Computed values

## Cu$_2$Au$_2$Sb (space group P4/mbm), 121Sb Mössbauer resonance
r²SCAN results
δ(Sb) relative to InSb: -2.97 mm/s
quadrupole coupling eQV_zz at the Sb site: -4.85 mm/s
Sb-site V$_{zz}$: 11.1 ×10²¹ V/m²
EFG asymmetry parameter η at the Sb site: 0.00

## Zr$_2$OsPdSb$_2$ (space group I-42d), 121Sb Mössbauer resonance
r²SCAN results
δ(Sb) relative to InSb: 2.51 mm/s
quadrupole coupling eQV_zz at the Sb site: 1.24 mm/s
Sb-site V$_{zz}$: -2.82 ×10²¹ V/m²
EFG asymmetry parameter η at the Sb site: 0.86

## ordered NaMg$_{0.5}$Zn$_{0.5}$Sb (space group Ibam), 121Sb Mössbauer resonance
r2SCAN+rVV10 results
δ(Sb) relative to InSb: 0.97 mm/s
quadrupole coupling eQV_zz at the Sb site: 3.58 mm/s
Sb-site V$_{zz}$: -8.16 ×10²¹ V/m²
EFG asymmetry parameter η at the Sb site: 0.60

## Zr$_5$Sb$_3$As (space group P6$_3$/mcm), 121Sb Mössbauer resonance
r²SCAN results
δ(Sb) relative to InSb: 1.85 mm/s
quadrupole coupling eQV_zz at the Sb site: -4.51 mm/s
Sb-site V$_{zz}$: 10.3 ×10²¹ V/m²
EFG asymmetry parameter η at the Sb site: 0.13

## Ca$_4$SbS$_2$ (space group Cmcm), 121Sb Mössbauer resonance
r2SCAN+rVV10 results
δ(Sb) relative to InSb: 1.48 mm/s
quadrupole coupling eQV_zz at the Sb site: 6.61 mm/s
Sb-site V$_{zz}$: -15.1 ×10²¹ V/m²
EFG asymmetry parameter η at the Sb site: 0.47

## Hf6CrSb2 (space group P-62m), 121Sb Mössbauer spectrum
r²SCAN results
δ(Sb) relative to InSb: 2.36 mm/s
quadrupole coupling eQV_zz at the Sb site: 0.24 mm/s
Sb-site V$_{zz}$: -0.54 ×10²¹ V/m²
EFG asymmetry parameter η at the Sb site: 0.00

## Zr$_6$BSb$_2$ (space group P-62m), 121Sb Mössbauer resonance
r²SCAN results
δ(Sb) relative to InSb: 2.22 mm/s
quadrupole coupling eQV_zz at the Sb site: -0.24 mm/s
Sb-site V$_{zz}$: 0.55 ×10²¹ V/m²
EFG asymmetry parameter η at the Sb site: 0.00

## Y$_3$CSb (space group Cmmm), 121Sb Mössbauer resonance
r²SCAN results
δ(Sb) relative to InSb: 1.50 mm/s
quadrupole coupling eQV_zz at the Sb site: -1.44 mm/s
Sb-site V$_{zz}$: 3.27 ×10²¹ V/m²
EFG asymmetry parameter η at the Sb site: 0.01

## La$_5$Ge$_2$Sb$_2$ (space group Cmce), 121Sb Mössbauer resonance
r2SCAN+rVV10 results
δ(Sb) relative to InSb: 1.12 mm/s
quadrupole coupling eQV_zz at the Sb site: -2.30 mm/s
Sb-site V$_{zz}$: 5.24 ×10²¹ V/m²
EFG asymmetry parameter η at the Sb site: 0.95

## Sr6SbP2I3 (space group C2/m), 121Sb Mössbauer spectrum
r2SCAN+rVV10 results
δ(Sb) relative to InSb: 1.55 mm/s
quadrupole coupling eQV_zz at the Sb site: -2.20 mm/s
Sb-site V$_{zz}$: 5.03 ×10²¹ V/m²
EFG asymmetry parameter η at the Sb site: 0.02

## Nd3Cu3Sb4 (space group I-43d), 121Sb Mössbauer spectrum
r²SCAN results
δ(Sb) relative to InSb: 1.07 mm/s
quadrupole coupling eQV_zz at the Sb site: 7.77 mm/s
Sb-site V$_{zz}$: -17.7 ×10²¹ V/m²
EFG asymmetry parameter η at the Sb site: 0.00

## Nb4SbS8 (space group P63/mmc), 121Sb Mössbauer spectrum
r²SCAN results
δ(Sb) relative to InSb: -8.06 mm/s
quadrupole coupling eQV_zz at the Sb site: -2.68 mm/s
Sb-site V$_{zz}$: 6.10 ×10²¹ V/m²
EFG asymmetry parameter η at the Sb site: 0.00

## Yb2FeSbO7 (space group Imma), 121Sb Mössbauer spectrum
r²SCAN results
δ(Sb) relative to InSb: 7.87 mm/s
quadrupole coupling eQV_zz at the Sb site: -5.61 mm/s
Sb-site V$_{zz}$: 12.8 ×10²¹ V/m²
EFG asymmetry parameter η at the Sb site: 0.36

## Pd$_{12}$In$_3$Sb (space group P4/mmm), 121Sb Mössbauer resonance
r²SCAN results
δ(Sb) relative to InSb: 0.34 mm/s
quadrupole coupling eQV_zz at the Sb site: -0.17 mm/s
Sb-site V$_{zz}$: 0.39 ×10²¹ V/m²
EFG asymmetry parameter η at the Sb site: 0.00

## PtAuSb (space group C2/m), 121Sb Mössbauer resonance
r²SCAN results
δ(Sb) relative to InSb: -1.13 mm/s
quadrupole coupling eQV_zz at the Sb site: 1.23 mm/s
Sb-site V$_{zz}$: -2.80 ×10²¹ V/m²
EFG asymmetry parameter η at the Sb site: 0.84

## SrPt$_4$ZnSb (space group R-3), 121Sb Mössbauer resonance
r²SCAN results
δ(Sb) relative to InSb: 0.27 mm/s
quadrupole coupling eQV_zz at the Sb site: 13.41 mm/s
Sb-site V$_{zz}$: -30.6 ×10²¹ V/m²
EFG asymmetry parameter η at the Sb site: 0.00

## rhombohedral KZn4Sb3O12 (space group No. 146), antimony-121 Mössbauer spectra
r²SCAN results
δ(Sb) relative to InSb: 7.79 mm/s
quadrupole coupling eQV_zz at the Sb site: 2.19 mm/s
Sb-site V$_{zz}$: -5.00 ×10²¹ V/m²
EFG asymmetry parameter η at the Sb site: 0.78

## Rb$_2$GeSb$_2$ (space group Ibam), 121Sb Mössbauer resonance
r2SCAN+rVV10 results
δ(Sb) relative to InSb: -0.18 mm/s
quadrupole coupling eQV_zz at the Sb site: 16.68 mm/s
Sb-site V$_{zz}$: -38.0 ×10²¹ V/m²
EFG asymmetry parameter η at the Sb site: 0.71

## RuBiSb (space group P2$_1$/c), 121Sb Mössbauer resonance
r²SCAN results
δ(Sb) relative to InSb: 0.05 mm/s
quadrupole coupling eQV_zz at the Sb site: 10.27 mm/s
Sb-site V$_{zz}$: -23.4 ×10²¹ V/m²
EFG asymmetry parameter η at the Sb site: 0.41

## YbFe4Sb12 (space group Im-3), 121Sb Mössbauer spectrum
r²SCAN results
δ(Sb) relative to InSb: -0.66 mm/s
quadrupole coupling eQV_zz at the Sb site: 7.79 mm/s
Sb-site V$_{zz}$: -17.8 ×10²¹ V/m²
EFG asymmetry parameter η at the Sb site: 0.41

## Cs$_4$InSbCl$_{12}$ (space group P4/mmm), 121Sb Mössbauer resonance
r2SCAN+rVV10 results
δ(Sb) relative to InSb: 4.56 mm/s
quadrupole coupling eQV_zz at the Sb site: 0.48 mm/s
Sb-site V$_{zz}$: -1.09 ×10²¹ V/m²
EFG asymmetry parameter η at the Sb site: 0.00

## Sc$_6$PdSb$_2$ (space group P-62m), 121Sb Mössbauer resonance
r²SCAN results
δ(Sb) relative to InSb: 1.82 mm/s
quadrupole coupling eQV_zz at the Sb site: 0.46 mm/s
Sb-site V$_{zz}$: -1.05 ×10²¹ V/m²
EFG asymmetry parameter η at the Sb site: 0.00

## PdBiSb (space group P21/m), 121Sb Mössbauer spectrum
r2SCAN+rVV10 results
δ(Sb) relative to InSb: -2.08 mm/s
quadrupole coupling eQV_zz at the Sb site: -2.96 mm/s
Sb-site V$_{zz}$: 6.75 ×10²¹ V/m²
EFG asymmetry parameter η at the Sb site: 0.36

## La$_6$MnSb$_2$ (space group P-62m), 121Sb Mössbauer resonance
r2SCAN+rVV10 results
δ(Sb) relative to InSb: 1.37 mm/s
quadrupole coupling eQV_zz at the Sb site: -0.73 mm/s
Sb-site V$_{zz}$: 1.67 ×10²¹ V/m²
EFG asymmetry parameter η at the Sb site: 0.00

## CrAm$_2$SbO$_7$ (space group Imma), 121Sb Mössbauer resonance
r²SCAN results
δ(Sb) relative to InSb: 7.60 mm/s
quadrupole coupling eQV_zz at the Sb site: -5.19 mm/s
Sb-site V$_{zz}$: 11.8 ×10²¹ V/m²
EFG asymmetry parameter η at the Sb site: 0.31

## KNa$_2$SbBr$_6$ (space group R3), 121Sb Mössbauer resonance
r2SCAN+rVV10 results
δ(Sb) relative to InSb: -9.69 mm/s
quadrupole coupling eQV_zz at the Sb site: 0.58 mm/s
Sb-site V$_{zz}$: -1.32 ×10²¹ V/m²
EFG asymmetry parameter η at the Sb site: 0.00

## Co2Sb3 (space group R-3c), 121Sb Mössbauer spectrum
r²SCAN results
δ(Sb) relative to InSb: -0.07 mm/s
quadrupole coupling eQV_zz at the Sb site: -11.32 mm/s
Sb-site V$_{zz}$: 25.8 ×10²¹ V/m²
EFG asymmetry parameter η at the Sb site: 0.16

## Sc$_4$InC$_2$Sb (space group P-6m2), 121Sb Mössbauer resonance
r²SCAN results
δ(Sb) relative to InSb: -0.74 mm/s
quadrupole coupling eQV_zz at the Sb site: 15.37 mm/s
Sb-site V$_{zz}$: -35.1 ×10²¹ V/m²
EFG asymmetry parameter η at the Sb site: 0.00

## Rh5Ga2Sb (space group Pbam), 121Sb Mössbauer spectrum
r²SCAN results
δ(Sb) relative to InSb: 3.10 mm/s
quadrupole coupling eQV_zz at the Sb site: -4.88 mm/s
Sb-site V$_{zz}$: 11.1 ×10²¹ V/m²
EFG asymmetry parameter η at the Sb site: 0.01

## Y$_2$ScSb$_2$ (space group P4/mbm), 121Sb Mössbauer resonance
r2SCAN+rVV10 results
δ(Sb) relative to InSb: 1.57 mm/s
quadrupole coupling eQV_zz at the Sb site: -1.55 mm/s
Sb-site V$_{zz}$: 3.54 ×10²¹ V/m²
EFG asymmetry parameter η at the Sb site: 0.88

## C13H13Cl4N2OSb (space group P-1), 121Sb Mössbauer spectrum
r2SCAN+rVV10 results
δ(Sb) relative to InSb: -8.54 mm/s
quadrupole coupling eQV_zz at the Sb site: 5.86 mm/s
Sb-site V$_{zz}$: -13.4 ×10²¹ V/m²
EFG asymmetry parameter η at the Sb site: 0.20

## RbAgSbCl$_6$ (space group P312), 121Sb Mössbauer resonance
r2SCAN+rVV10 results
δ(Sb) relative to InSb: -4.45 mm/s
quadrupole coupling eQV_zz at the Sb site: 0.09 mm/s
Sb-site V$_{zz}$: -0.197 ×10²¹ V/m²
EFG asymmetry parameter η at the Sb site: 0.00